DFT results

HSE06 hybrid DFT predicts that Sc2CuO4 (P4/ncc) (remark: not the ground state) has a largest spin moment on one atom of 0.671 μB. HSE06 hybrid DFT predicts that CaRuCuSi2 (I-4m2) has a calculated band gap of 0.00 eV. MACE-MPA-0+D3(BJ) (machine-learned potential) predicts that K5AuBi2 (R-3m) has a shear modulus (Hill average) of 6.48 GPa, a Young's modulus (Hill average) of 17.44 GPa, an elastic constant C11 of 35.08 GPa, an elastic constant C12 of 16.45 GPa, an elastic constant C13 of 7.48 GPa and an elastic constant C33 of 36.67 GPa. HISS predicts that CsYIn2Br6 (R3) has an elastic Debye temperature of 69.25 K.